Computed values

monoclinic Sr₃ScP₃ (P2₁/c, monoclinic)
functional: r2SCAN+rVV10
nearest-neighbour Sc–P distance: 2.50 Å
nearest-neighbour Sr–P distance: 2.93 Å

triclinic Ba₄CuIr₂O₉ (P1, triclinic)
functional: DFT-r2SCAN
nearest-neighbour Ir–O distance: 1.94 Å
nearest-neighbour Cu–O distance: 1.99 Å
nearest-neighbour Ba–O distance: 2.53 Å

monoclinic NiSiAsP₂ (Cm, monoclinic)
functional: DFT-r2SCAN
smallest phosphorus–phosphorus separation d_min: 2.25 Å
nearest-neighbour Ni–Si distance: 2.27 Å
nearest-neighbour As–P distance: 2.35 Å

Ba5Ga2As (I4/mcm)
functional: DFT-r2SCAN
smallest gallium–gallium separation d_min: 2.53 Å
nearest-neighbour Ba–Ga distance: 3.49 Å
nearest-neighbour Ba–As distance: 3.61 Å

trigonal W₃MoTe₂Se₆ (P3m1, trigonal)
functional: r2SCAN+rVV10
nearest-neighbour Mo–Se distance: 2.54 Å
nearest-neighbour W–Se distance: 2.54 Å
nearest-neighbour W–Te distance: 2.70 Å

rhombohedral RbLiSr₂Br₆ (R3, rhombohedral)
functional: r2SCAN+rVV10
nearest-neighbour Li–Br distance: 2.80 Å
nearest-neighbour Sr–Br distance: 2.99 Å
nearest-neighbour Rb–Br distance: 3.26 Å

cubic ScMgNiRh (F4̄3m, cubic)
functional: DFT-r2SCAN
nearest-neighbour Mg–Ni distance: 2.70 Å
nearest-neighbour Sc–Ni distance: 2.70 Å
nearest-neighbour Sc–Rh distance: 2.70 Å

tetragonal Pd₄S (P4̄2₁c, tetragonal)
functional: DFT-r2SCAN
nearest-neighbour Pd–S distance: 2.34 Å

tetragonal Pd₅Ag₄ (I4/mmm, tetragonal)
functional: DFT-r2SCAN
smallest palladium–palladium separation d_min: 2.75 Å
nearest-neighbour Pd–Ag distance: 2.81 Å

orthorhombic LaHo₂TaO₇ (Cmcm, orthorhombic)
functional: DFT-r2SCAN
nearest-neighbour Ta–O distance: 1.98 Å
nearest-neighbour Ho–O distance: 2.16 Å
nearest-neighbour La–O distance: 2.40 Å

cubic TiCrIrAl (F4̄3m, cubic)
functional: DFT-r2SCAN
nearest-neighbour Cr–Al distance: 2.63 Å
nearest-neighbour Ti–Cr distance: 2.63 Å
nearest-neighbour Ti–Ir distance: 2.63 Å

Sr2RuPt3Ge4 (P-4m2)
functional: DFT-r2SCAN
nearest-neighbour Pt–Ge distance: 2.51 Å
nearest-neighbour Ru–Ge distance: 2.51 Å
nearest-neighbour Sr–Pt distance: 3.29 Å

monoclinic Sr₂MgF₆ (P2₁/c, monoclinic)
functional: DFT-r2SCAN
nearest-neighbour Mg–F distance: 1.94 Å
nearest-neighbour Sr–F distance: 2.43 Å

tetragonal GdAu₂Si₂ (I4/mmm, tetragonal)
functional: DFT-r2SCAN
smallest silicon–silicon separation d_min: 2.30 Å
nearest-neighbour Au–Si distance: 2.55 Å
nearest-neighbour Gd–Si distance: 3.23 Å

Ba2UNpO6 (P-1)
functional: r2SCAN+U
nearest-neighbour Np–O distance: 2.24 Å
nearest-neighbour U–O distance: 2.25 Å
nearest-neighbour Ba–O distance: 2.67 Å

tetragonal MnSnGeO₆ (P4₂nm, tetragonal)
functional: r2SCAN+U
nearest-neighbour Ge–O distance: 1.89 Å
nearest-neighbour Mn–O distance: 1.91 Å
nearest-neighbour Sn–O distance: 2.04 Å